Simulation summary

| Crystal | Space group | System | Method | Calculated smallest direct gap [eV] | expt. |
|---|---|---|---|---|---|
| ordered Sn₀.₅Si₀.₅O₂ | No. 65 | under biaxial strain of -1.5% in the (010) plane | PBE | 2.521 | - |
| GaBO₃ | No. 167 | keeping the InBO₃ lattice | PBE | 1.664 | - |
| HfSSe | No. 156 | - | PBE0@PBE | 3.189 | - |
| MgZnHf2O6 | R3 | -2.4% biaxial strain in the (0001) plane | HSE06@PBE | 6.687 | - |
| H₂Sb₂HfO₆ | No. 164 | at a pressure of 6 GPa | GW (G0W0@PBE) | 4.238 | - |
| Al₃NAs₂ | No. 119 | - | HSEsol | 0.968 | - |
| Cs₂SiCl₂F₄ | No. 139 | ε_biax = +1% in the (110) plane, all other strains zero | vdW-DF-C09 | 5.416 | - |
| Cs5RbBr6 | P2/m | - | GW (G0W0@PBE) | 6.545 | - |
| ordered Si₀.₅Ge₀.₅ | No. 156 | at a pressure of 1 GPa | SCAN | 0.719 | - |
| AlB₃As₄ | No. 215 | - | HSE06 | 1.558 | - |
| TiGeO₄ | No. 65 | - | HSE06 | 2.891 | - |
| CdPb3O4 | - | sheet, +0.8% biaxial strain in its plane | PBEsol | 1.721 | - |
| cubic CsPbBr3 | Pm-3m | - | PBEsol | 1.436 | - |
| TiO₂ | No. 225 | keeping the HfO₂ lattice | GW (G0W0@PBE) | 2.343 | unstrained TiO2 (anatase, I41/amd): smallest direct gap 3.5 eV |
| spinel ZnIn₂O₄ | No. 227 | under biaxial strain of +0.5% in the (001) plane | HSE06@PBE | 2.614 | - |
| MgScGaO₄ | No. 160 | +0.5% uniaxial deformation along [0001] | PBEsol | 3.258 | - |